| compound | case | theory | remark | dissociation energy at 0 K [eV] |
|---|---|---|---|---|
| dissociation of SiH3(OH)⁺ into SiH3⁺ and OH in the gas phase | - | ωB97M-V//ωB97X-D3(BJ) | not checked against measurements | 2.40 |
| dissociation of CH3CF3⁺ into CF3⁺ and CH3 in the gas phase | parent molecule: 1,1,1-trifluoroethane | ωB97M-V//ωB97X-D3(BJ) | not checked against measurements | 1.09 |
| the gas-phase dissociation C2F3Cl⁻ → CFCl + CF2⁻ | parent molecule: chlorotrifluoroethylene | ωB97M-V//ωB97X-D3(BJ) | not checked against measurements | 3.48 |
| gas-phase reaction SiH3(OAc)⁻ → SiH2(OAc)⁻ + H | - | ωB97M-V//ωB97X-D3(BJ) | not checked against measurements; the ion is at best metastable | 1.64 |
| the gas-phase dissociation Zr(MeCp)(OMe)⁻ → Zr(MeCp) + OCH3⁻ | - | ωB97M-V//ωB97X-D3(BJ) | not checked against measurements; a ground state's spin is unsure | 4.14 |
| the gas-phase dissociation RuO(OH)2⁺ → Ru(OH)2⁺ + O | - | ωB97M-V//ωB97X-D3(BJ) | not checked against measurements; a ground state's spin is unsure | 3.85 |
| gas-phase dissociation ZnEt2(NMe3)⁺ → ZnEt(NMe3) + C2H5⁺ | - | ωB97M-V//ωB97X-D3(BJ) | not checked against measurements | 3.90 |
| gas-phase dissociation OsMe⁺ → Os + CH3⁺ | - | ωB97M-V//ωB97X-D3(BJ) | not checked against measurements | 4.32 |
| dissociation of rearranged SnHCl⁺ into SnCl and H⁺ in the gas phase | - | ωB97M-V//ωB97X-D3(BJ) | not checked against measurements | 7.47 |
| gas-phase dissociation 4-MeC6H4NH2⁺ → C7H7 (SMILES Cc1cc[c]cc1) + NH2⁺ | parent molecule: 4-methylaniline | ωB97M-V//ωB97X-D3(BJ) | not checked against measurements | 8.32 |
| gas-phase dissociation CuCl(NCMe)⁻ → Cu(NCMe)⁻ (as loosely held pieces) + Cl | NCMe: acetonitrile | ωB97M-V//ωB97X-D3(BJ) | not checked against measurements | 4.34 |
| the gas-phase dissociation FeBr(CO)3⁻ → Fe(CO)3 + Br⁻ | - | ωB97M-V//ωB97X-D3(BJ) | not checked against measurements | 2.37 |
| gas-phase dissociation Ru(allyl)I(CO)2⁺ → RuI(CO)2⁺ + allyl | - | ωB97M-V//ωB97X-D3(BJ) | not checked against measurements | 2.95 |
| dissociation of rearranged YH2(OH)⁺ into YH(OH) and H⁺ in the gas phase | - | ωB97M-V//ωB97X-D3(BJ) | not checked against measurements | 9.39 |
| the gas-phase dissociation GaH2Me⁻ → GaH2⁻ + CH3 | - | ωB97M-V//ωB97X-D3(BJ) | not checked against measurements | 2.09 |
| dissociation of gas-phase SnHI3⁺ into SnHI2⁺ and I | - | ωB97M-V//ωB97X-D3(BJ) | not checked against measurements | 0.86 |
| the gas-phase dissociation Ga(NCO)⁻ → Ga + NCO⁻ | - | ωB97M-V//ωB97X-D3(BJ) | not checked against measurements | 1.40 |
| gas-phase dissociation Ca(allyl)2⁺ → Ca(allyl)⁺ + allyl | - | ωB97M-V//ωB97X-D3(BJ) | not checked against measurements | 0.99 |
| gas-phase reaction AlCl2(OCH2CF3)⁺ → AlCl(OCH2CF3)⁺ (rearranged) + Cl | - | ωB97M-V//ωB97X-D3(BJ) | not checked against measurements | 1.20 |
| the gas-phase dissociation ZrCl4(C2H4)⁻ → ZrCl3(C2H4)⁻ + Cl | - | ωB97M-V//ωB97X-D3(BJ) | not checked against measurements | 3.57 |
| gas-phase dissociation ZnCl(OMe)⁺ → ZnCl⁺ + OCH3 | - | ωB97M-V//ωB97X-D3(BJ) | not checked against measurements | 2.58 |
| gas-phase dissociation TaEtCl⁻ → TaCl⁻ + C2H5 | - | ωB97M-V//ωB97X-D3(BJ) | not checked against measurements; a ground state's spin is unsure | 2.81 |
| gas-phase dissociation n-C3F7OCF=CF2⁺ → CF3CF2CFOCFCF2⁺ + F | parent molecule: perfluoro(propyl vinyl ether) | ωB97M-V//ωB97X-D3(BJ) | not checked against measurements | 3.85 |
| dissociation of Ta(OH)4⁺ into Ta(OH)3⁺ and OH in the gas phase | - | ωB97M-V//ωB97X-D3(BJ) | not checked against measurements | 5.52 |
| dissociation of gas-phase SiHCl2Br⁺ into SiCl2Br⁺ and H | - | ωB97M-V//ωB97X-D3(BJ) | not checked against measurements | 0.82 |
| gas-phase dissociation Ge(O)Me⁻ → GeO + CH3⁻ | - | ωB97M-V//ωB97X-D3(BJ) | not checked against measurements | 2.55 |
| gas-phase cleavage of the Ga⁺–Cl bond in GaCl⁺ to give Ga⁺ and Cl | - | ωB97M-V//ωB97X-D3(BJ) | not checked against measurements | 0.74 |
| gas-phase dissociation Ir(SiH3)(CO)⁺ (rearranged) → Ir(SiH3)⁺ (rearranged) + CO | - | ωB97M-V//ωB97X-D3(BJ) | not checked against measurements; unsure, as CCSD(T) disagrees | 1.90 |
| gas-phase dissociation Ru(CO)(PMe3)⁺ → Ru(CO)⁺ + PMe3 | - | ωB97M-V//ωB97X-D3(BJ) | not checked against measurements; far from the other functionals | 3.27 |
| the gas-phase dissociation RuClBr2⁻ → RuClBr + Br⁻ | - | ωB97M-V//ωB97X-D3(BJ) | not checked against measurements | 2.43 |
| the gas-phase dissociation BH(NMe2)⁻ → BH⁻ + NMe2 | - | ωB97M-V//ωB97X-D3(BJ) | not checked against measurements; the ion is at best metastable | 4.40 |
| gas-phase dissociation RuMe2⁺ → RuMe⁺ + CH3 | - | ωB97M-V//ωB97X-D3(BJ) | not checked against measurements; a ground state's spin is unsure | 2.42 |